When Pd2Au (space group C2/c) is calculated with r2SCAN, the cell volume per atom is 15.9 Å³/atom.
When the neutral point defect Y_{Ga} in ordered YGa1.5Al1.5 (space group R-3m, rhombohedral) (32-atom supercell) is calculated with r2SCAN, the electronic density of states near the Fermi level (within about 0.4 eV) is 0.351 states/eV per atom.
We ran r2SCAN+rVV10 on the (100) face of Cd2Hg2ZnSe5 (space group I-4m2, tetragonal) (thickness t = 4.2 Å) (remark: doubtful: it includes the strain energy of another functional's geometry) and found that its surface energy σ is 0.34 J/m².
We ran LDA on Cd substituting for Cu in Ba2CuZn (space group P63/mmc) (1 in 8) (remark: doubtful: it includes the strain energy of another functional's geometry) and found that its energy of substitution is -0.11 eV.